Computed values

## NH adsorbed on Si-terminated IrSi(011) (axes b < a < c)
RPBE//rev-vdW-DF2 results
remark: the same calculation in rev-vdW-DF2 missed its lab check
formation energy (against NH3(g) and H2(g)): 0.92 eV

## CF3C(O)CC(CF)O on the Al-terminated (001) surface of θ-phase CuAl2
rev-vdW-DF2 results
remark: this method missed its lab check; the surface itself rearranges; some starts fell apart, so it may be short-lived
formation energy (against H2O(g), CH4(g), HF(g) and H2(g)): 7.44 eV

## CH2 adsorbed on Al/Ni-terminated NiAl(110) precovered with 8.5 CH3 per nm², 0.94 nm² cell
optB88-vdW//rev-vdW-DF2 results
remark: the same calculation in rev-vdW-DF2 missed its lab check on clean surfaces; the layer rearranges into a higher form than its reference, and a lower one may exist
formation energy (against CH4(g) and H2(g)): 2.08 eV
change in adsorption energy from the clean surface (positive if weaker): 0.58 eV

## SiF adsorbed on Mo(111)
RPBE//rev-vdW-DF2 results
remark: the same calculation in rev-vdW-DF2 missed its lab check; some starts fell apart, so it may be short-lived
formation energy (against HF(g), SiH4(g) and H2(g)): -2.49 eV

## nitrogen substituting for oxygen in amorphous In2O3, O site with In nearest neighbors at 2.12, 2.12, 2.18 and 2.25 Å before doping, EC − EF = 0, energies referred to ½N2 and ½O2
DD-PBE0 results
remark: a learned potential made the glass; not checked against measurements, and a related check on crystals missed; one site in one model
formation energy (charge +1): 5.64 eV
formation energy (charge -1): 3.80 eV

## interface-adjacent O vacancy in the Al2O3/4H-SiC(0001) heterostructure, 3.4 Å into the amorphous Al2O3 from interface 1, the Si face, (0001), of 4H-SiC against Al2O3, at a site bonded to 3 Al, Fermi level at the VBM of 4H-SiC, against O2 molecules
hybrid DFT (HSE06) results
remark: one site in one model; not checked against measurements
formation energy (charge 0): 6.75 eV

## CH3C(CH)O adsorbed on the Ru (10-15) facet
r2SCAN+rVV10//rev-vdW-DF2 results
remark: the same calculation in rev-vdW-DF2 missed its lab check
formation energy (against CH4(g), H2O(g) and H2(g)): 2.00 eV

## c-C(CH2CH3)CH2CH2CH2CH2 on CoAl(110) with mixed Al/Co termination
optB88-vdW//rev-vdW-DF2 results
remark: the same calculation in rev-vdW-DF2 missed its lab check; some starts fell apart, so it may be short-lived
formation energy (against CH4(g) and H2(g)): 5.00 eV

## molecule of O2 occupying an interstice of a low-density amorphous InGaZnO4 network (mass density 4.75 g/cm³), adjacent to a void, where the 0 charge state is a spin-triplet O2 molecule with one O coordinated to no cation and the other to Zn at 2.45 Å, Fermi energy at the conduction band edge, with respect to gaseous O2
DFT (r2SCAN) results
remark: a learned potential made the glass; not checked against measurements, and a related check on crystals missed; without dispersion; one site in one model; in a larger cell the conduction band may take its electrons; includes a lasting rearrangement of the glass
formation energy (charge -2): -0.50 eV

## CHC adsorbed on Hf/N-terminated HfN(100)
RPBE//rev-vdW-DF2 results
remark: the same calculation in rev-vdW-DF2 missed its lab check; the program warned about an electronic state
formation energy (against CH4(g) and H2(g)): 3.54 eV

## amorphous Ga2O3 containing an O_i defect, where, in charge state 0, a peroxide bond joins an O with 1.92 and 2.08 Å bonds to Ga and an O with 1.89 and 2.10 Å bonds to Ga, EF at the conduction band bottom, referenced to half the energy of O2
DD-PBE0 results
remark: a learned potential made the glass; not checked against measurements, and a related check on crystals missed; one site in one model
formation energy (charge 0): 1.33 eV

## atomic N adsorbed on Si/Ti-terminated C54-TiSi2(131) (axes a < b < c)
rev-vdW-DF2 results
remark: this method missed its lab check
formation energy (against NH3(g) and H2(g)): -0.78 eV